orthorhombic Y2TiO5 (Pnma, #62), Ti antisite on the Y site, 4c lattice site at (0.14, 0.25, 0.56) in reduced coordinates by r2SCAN with HSE06 band edges → unpaired electrons (charge -1) 2